Calculated properties

## Y<sub>3</sub>Co<sub>4</sub>B<sub>4</sub>N<sub>3</sub> (I4/mmm)
r2SCAN results
R at λ = 450 nm: 42 %
R at λ = 550 nm: 43 %
R at λ = 633 nm: 46 %
R at λ = 650 nm: 47 %

## Cu<sub>3</sub>Ga (I4/mmm)
r2SCAN results
R at λ = 450 nm: 52 %
R at λ = 550 nm: 64 %
R at λ = 633 nm: 78 %
R at λ = 650 nm: 80 %

## Ba<sub>2</sub>Pt<sub>4</sub>CuSn<sub>3</sub> (P-4m2)
r2SCAN results
R at λ = 450 nm: 43 %
R at λ = 550 nm: 54 %
R at λ = 633 nm: 55 %
R at λ = 650 nm: 55 %

## Ti<sub>4</sub>TaCo (Cmmm)
r2SCAN results
R at λ = 450 nm: 54 %
R at λ = 550 nm: 55 %
R at λ = 633 nm: 55 %
R at λ = 650 nm: 55 %

## Ca<sub>4</sub>Ga<sub>2</sub>N (I4<sub>1</sub>/amd)
r2SCAN results
R at λ = 450 nm: 44 %
R at λ = 550 nm: 45 %
R at λ = 633 nm: 48 %
R at λ = 650 nm: 48 %

## Sc<sub>4</sub>BiPTe<sub>2</sub> (P2/m)
r2SCAN results
R at λ = 450 nm: 35 %
R at λ = 550 nm: 33 %
R at λ = 633 nm: 36 %
R at λ = 650 nm: 36 %

## TbNi₄B (P6/mmm)
r2SCAN results
R at λ = 450 nm: 57 %
R at λ = 550 nm: 62 %
R at λ = 633 nm: 63 %
R at λ = 650 nm: 62 %

## YCu<sub>3</sub>V<sub>4</sub>O<sub>12</sub> (C2/m)
r2SCAN+U results
R at λ = 450 nm: 22 %
R at λ = 550 nm: 22 %
R at λ = 633 nm: 21 %
R at λ = 650 nm: 22 %